Q: What does PET-MAD-S 1.6 (machine-learned potential) give for rhombohedral CdIn4Sb4Se (space group No. 160)?
A: The C44 is 16.69 GPa, the ν (Hill average) is 0.305, the longitudinal sound velocity vl (polycrystalline) is 3.521 km s⁻¹, the vt (polycrystal) is 1.864 km s⁻¹ and the Debye temperature ΘD from the average sound velocity is 191.7 K.

Task: estimate the SevenNet-0 (machine-learned potential) result for tetragonal Mn7Os (space group No. 139).
Answer: C44 107.0 GPa, ν (Hill average) 0.397, longitudinal sound velocity vl (polycrystalline) 5.369 km s⁻¹, vt (polycrystal) 2.223 km s⁻¹ and Debye temperature ΘD from the average sound velocity 334.4 K

Q: What does MACE-MPA-0 (machine-learned potential) give for tetragonal Ba3Al2Se6 (space group No. 139)?
A: The C44 is 14.16 GPa, the ν (Hill average) is 0.305, the longitudinal sound velocity vl (polycrystalline) is 3.722 km s⁻¹, the vt (polycrystal) is 1.973 km s⁻¹ and the Debye temperature ΘD from the average sound velocity is 211.6 K.

Task: estimate the SevenNet-l3i5 (machine-learned potential) result for hexagonal Na3In3Ga2N6 (space group No. 174).
Answer: C44 31.74 GPa, ν (Hill average) 0.291, longitudinal sound velocity vl (polycrystalline) 4.584 km s⁻¹, vt (polycrystal) 2.488 km s⁻¹ and Debye temperature ΘD from the average sound velocity 335.1 K

Task: estimate the PBEsol result for tetragonal InSnSb (space group No. 107).
Answer: C44 18.00 GPa

Q: What does PET-OMAD-S (machine-learned potential) give for tetragonal Li3TaSe4 (space group No. 121)?
A: The C44 is 5.31 GPa, the ν (Hill average) is 0.402, the longitudinal sound velocity vl (polycrystalline) is 2.744 km s⁻¹, the vt (polycrystal) is 1.111 km s⁻¹ and the Debye temperature ΘD from the average sound velocity is 128.8 K.

Q: What does MACE-MPA-0 (machine-learned potential) give for In4GaP5 (space group R-3m)?
A: The C44 is 42.83 GPa, the ν (Hill average) is 0.303, the longitudinal sound velocity vl (polycrystalline) is 4.869 km s⁻¹, the vt (polycrystal) is 2.589 km s⁻¹ and the Debye temperature ΘD from the average sound velocity is 316.2 K.

Q: What does SevenNet-0 (machine-learned potential) give for tetragonal K2ZnSnSe4 (space group No. 121)?
A: The C44 is 4.68 GPa, the ν (Hill average) is 0.316, the longitudinal sound velocity vl (polycrystalline) is 2.575 km s⁻¹, the vt (polycrystal) is 1.335 km s⁻¹ and the Debye temperature ΘD from the average sound velocity is 145.1 K.

Q: What does PET-OMat-S (machine-learned potential) give for trigonal IrCo4Ag3 (space group No. 156)?
A: The C44 is 29.57 GPa, the ν (Hill average) is 0.351, the longitudinal sound velocity vl (polycrystalline) is 4.391 km s⁻¹, the vt (polycrystal) is 2.103 km s⁻¹ and the Debye temperature ΘD from the average sound velocity is 292.3 K.

Q: What does SevenNet-0 (machine-learned potential) give for trigonal Cd3Zn3S2Se4 (space group No. 156)?
A: The C44 is 13.67 GPa, the ν (Hill average) is 0.360, the longitudinal sound velocity vl (polycrystalline) is 3.819 km s⁻¹, the vt (polycrystal) is 1.785 km s⁻¹ and the Debye temperature ΘD from the average sound velocity is 203.3 K.

Q: What does PET-OMAD-S (machine-learned potential) give for rhombohedral In2Sb5 (space group No. 166)?
A: The C44 is 9.82 GPa, the ν (Hill average) is 0.420, the longitudinal sound velocity vl (polycrystalline) is 2.860 km s⁻¹, the vt (polycrystal) is 1.064 km s⁻¹ and the Debye temperature ΘD from the average sound velocity is 121.1 K.

Q: What does PBEsol give for Mg4LaGe3 (space group P4/mmm)?
A: The C44 is 24.30 GPa, the ν (Hill average) is 0.274, the longitudinal sound velocity vl (polycrystalline) is 4.824 km s⁻¹, the vt (polycrystal) is 2.693 km s⁻¹ and the Debye temperature ΘD from the average sound velocity is 320.2 K.

Q: What does MACE-MPA-0 (machine-learned potential) give for tetragonal Mn3FePdNi3 (space group No. 99) (remark: doubtful: it relaxed to a cell whose proportions differ from the given one's by over 8%)?
A: The C44 is 109.3 GPa, the ν (Hill average) is 0.353, the longitudinal sound velocity vl (polycrystalline) is 5.292 km s⁻¹, the vt (polycrystal) is 2.519 km s⁻¹ and the Debye temperature ΘD from the average sound velocity is 358.1 K.

Q: What does MACE-MPA-0 (machine-learned potential) give for rhombohedral ZnAlPSe (space group No. 160)?
A: The C44 is 28.07 GPa, the ν (Hill average) is 0.309, the longitudinal sound velocity vl (polycrystalline) is 5.566 km s⁻¹, the vt (polycrystal) is 2.924 km s⁻¹ and the Debye temperature ΘD from the average sound velocity is 347.2 K.

Q: What does MACE-MPA-0 (machine-learned potential) give for tetragonal Co2WSi3 (space group No. 115)?
A: The C44 is 82.29 GPa, the ν (Hill average) is 0.329, the longitudinal sound velocity vl (polycrystalline) is 6.193 km s⁻¹, the vt (polycrystal) is 3.127 km s⁻¹ and the Debye temperature ΘD from the average sound velocity is 435.3 K.

Task: estimate the rVV10 result for rhombohedral VS2H (space group No. 160) (lattice fixed to that of NbS2H) (remark: doubtful: the result may have an error that comes from the set-up or the analysis).
Answer: C44 11.46 GPa

Task: estimate the Stillinger-Weber (force field) result for rhombohedral Hg7S3Te4 (space group No. 160).
Answer: C44 15.44 GPa, ν (Hill average) 0.355, longitudinal sound velocity vl (polycrystalline) 2.971 km s⁻¹, vt (polycrystal) 1.410 km s⁻¹ and Debye temperature ΘD from the average sound velocity 152.5 K

Task: estimate the SevenNet-l3i5 (machine-learned potential) result for tetragonal HfZrNbSb (space group No. 139).
Answer: C44 13.42 GPa, ν (Hill average) 0.439, longitudinal sound velocity vl (polycrystalline) 3.776 km s⁻¹, vt (polycrystal) 1.243 km s⁻¹ and Debye temperature ΘD from the average sound velocity 151.5 K

Task: estimate the PET-OMat-S+D3(BJ) (machine-learned potential) result for HfSn3S8 (space group P3m1).
Answer: C44 6.33 GPa and ν (Hill average) 0.265

Q: What does r2SCAN+rVV10 give for HfMoSe4 (space group P-3m1)?
A: The C44 is 16.78 GPa and the ν (Hill average) is 0.201.

Task: estimate the SevenNet-0 (machine-learned potential) result for trigonal TiTa2Mo6 (space group No. 162).
Answer: C44 34.53 GPa, ν (Hill average) 0.417, longitudinal sound velocity vl (polycrystalline) 5.024 km s⁻¹, vt (polycrystal) 1.893 km s⁻¹ and Debye temperature ΘD from the average sound velocity 251.3 K

Task: estimate the PET-OMAD-S (machine-learned potential) result for PdCuSn4 (space group P4/mmm) (on the lattice of PdAgSn4).
Answer: C44 10.68 GPa, ν (Hill average) 0.386, longitudinal sound velocity vl (polycrystalline) 3.127 km s⁻¹, vt (polycrystal) 1.349 km s⁻¹ and Debye temperature ΘD from the average sound velocity 158.3 K

Q: What does LDA give for cubic Ir2CdGa (space group No. 225)?
A: The C44 is 68.44 GPa, the ν (Hill average) is 0.377, the longitudinal sound velocity vl (polycrystalline) is 4.488 km s⁻¹, the vt (polycrystal) is 1.996 km s⁻¹ and the Debye temperature ΘD from the average sound velocity is 273.5 K.

Task: estimate the SevenNet-0 (machine-learned potential) result for rhombohedral LiNdSe2 (space group No. 166).
Answer: C44 11.08 GPa, ν (Hill average) 0.340, longitudinal sound velocity vl (polycrystalline) 3.363 km s⁻¹, vt (polycrystal) 1.656 km s⁻¹ and Debye temperature ΘD from the average sound velocity 189.2 K

Task: estimate the PET-OMat-S (machine-learned potential) result for tetragonal GdScGa (space group No. 139).
Answer: C44 26.51 GPa, ν (Hill average) 0.274, longitudinal sound velocity vl (polycrystalline) 3.860 km s⁻¹, vt (polycrystal) 2.155 km s⁻¹ and Debye temperature ΘD from the average sound velocity 245.5 K

Q: What does PET-OMat-S (machine-learned potential) give for tetragonal Cr3NiAl4 (space group No. 123)?
A: The C44 is 109.2 GPa, the ν (Hill average) is 0.253, the longitudinal sound velocity vl (polycrystalline) is 6.582 km s⁻¹, the vt (polycrystal) is 3.787 km s⁻¹ and the Debye temperature ΘD from the average sound velocity is 527.2 K.

Task: estimate the PET-MAD-S 1.6+D3(BJ) (machine-learned potential) result for Mg5ZnS4Te2 (space group P3m1).
Answer: C44 14.19 GPa, ν (Hill average) 0.345, longitudinal sound velocity vl (polycrystalline) 4.864 km s⁻¹, vt (polycrystal) 2.364 km s⁻¹ and Debye temperature ΘD from the average sound velocity 270.6 K

Q: What does PET-OMat-S (machine-learned potential) give for tetragonal HfTi2Zn3 (space group No. 123)?
A: The C44 is 87.37 GPa and the ν (Hill average) is 0.311.

Task: estimate the PET-OMAD-S+D3(BJ) (machine-learned potential) result for rhombohedral Bi4SSe3Te2 (space group No. 160).
Answer: C44 36.00 GPa and ν (Hill average) 0.295

Task: estimate the PBEsol result for cubic CaLi2Ga (space group No. 225).
Answer: C44 14.40 GPa

Task: estimate the MACE-MPA-0 (machine-learned potential) result for hexagonal Ir2B3 (space group No. 194) (lattice fixed to that of Co2B3) (remark: doubtful: it relaxed to a cell whose proportions differ from the given one's by over 8%).
Answer: C44 333.7 GPa, ν (Hill average) 0.326, longitudinal sound velocity vl (polycrystalline) 8.231 km s⁻¹, vt (polycrystal) 4.186 km s⁻¹ and Debye temperature ΘD from the average sound velocity 701.0 K

Q: What does PET-OMat-S (machine-learned potential) give for tetragonal Zr2MnIr2NiAl2 (space group No. 115)?
A: The C44 is 70.48 GPa, the ν (Hill average) is 0.332, the longitudinal sound velocity vl (polycrystalline) is 5.094 km s⁻¹, the vt (polycrystal) is 2.556 km s⁻¹ and the Debye temperature ΘD from the average sound velocity is 344.4 K.